Simulation summary

crystal & space group & expt. & functional & result \\
\hline
Cu1 Nb1 O4 & C2/m & - & r2SCAN & enthalpy of formation -1.89 eV atom⁻¹ \\
Na1 O8 Sb2 Sc3 & P3̄m1 & - & diffusion Monte Carlo on cohesion (with LDA's fixed nodes, against r2SCAN+rVV10) & cohesive energy correction ΔE_coh from diffusion quantum Monte Carlo -0.26 eV atom⁻¹ \\
Al3 Cu8 Ti5 & Pm3̄m & - & r2SCAN & V/N 13.7 Å³/atom \\
MnO & F-43m & - & r2SCAN+U & calculated smallest direct gap 1.07 eV \\
Hg1 Ni2 O3 & R3̄m & - & r2SCAN+U & magnetic moment per atom 0.00 Bohr magnetons per atom \\
Au2 O4 Y1 & C2/c & - & r2SCAN & maximum magnetic moment on an individual atom 0.44 Bohr magnetons; net magnetization 0.00 T; ferromagnetic stabilization energy relative to the lowest competing magnetic order -11 meV per magnetic atom \\
γ-silver monoiodide & - & band gap = 2.8 eV (zincblende) & HSE06 & calculated band gap 2.50 eV \\
Co3 Ge1 Mg1 Mn1(112̄3) & P6₃mc & - & r2SCAN+rVV10 & surface formation energy 2.11 J/m2 \\
Al2 B4 Mn4 O12 Po1 & I4̄2m & - & r2SCAN+U with spin-orbit coupling & canting angle of the magnetic moments 0.00 °; weak ferromagnetic moment per magnetic atom 0.221 Bohr magnetons \\
Bi2S5 & P-1 & - & r2SCAN+rVV10 & crystal density 5.64 g/cc; formation energy ΔEcp relative to the most competing phases 49 meV per atom; crystal binding energy relative to isolated atoms 3.20 eV atom⁻¹ \\
Fe1 Hf2 Mn3 & R3̄m & - & r2SCAN & enthalpy of formation -0.14 eV atom⁻¹ \\
Cu1 Hg1 O2 & P2₁/c & - & r2SCAN+rVV10 & V/N 12.7 Å³/atom \\
ScSb3Te6 & C2/m & - & r2SCAN+rVV10 & crystal density 6.02 g/cc; formation energy ΔEcp relative to the most competing phases 0 meV per atom; crystal binding energy relative to isolated atoms 3.22 eV atom⁻¹ \\
Fe17 O32 Rb13 & P1 & - & r2SCAN+U & crystal density 4.01 g/cc; formation energy ΔEcp relative to the most competing phases 48 meV per atom \\
Ni1 Pt5 Sr3 & R3̄m & - & r2SCAN & V/N 19.5 Å³/atom \\
MnCuGe & F-43m & - & r2SCAN & maximum magnetic moment on an individual atom 3.91 Bohr magnetons; net magnetization 0.95 T; absolute value of the spin polarization at EF 96 %; ferromagnetic stabilization energy relative to the lowest competing magnetic order 31.8 meV per magnetic atom \\